amorphous InGaZnO4 (cooled at 270 K/ps), O atom (bonded to 1 In, 1 Ga and 2 Zn; 3.26 Å from the defect) at an O vacancy (charge +2; the missing O was bonded to 1 In, 1 Ga and 1 Zn; nearest metals Zn at 1.7 Å, In at 2.1 Å, Ga at 2.9 Å, Zn at 3.2 Å and Zn at 3.5 Å) by HSE06 on r²SCAN geometries (remark: such values missed their lab check; a learned potential made the glass; includes a lasting rearrangement of the glass) -> NQCC C_Q for ¹⁷O 4.21 MHz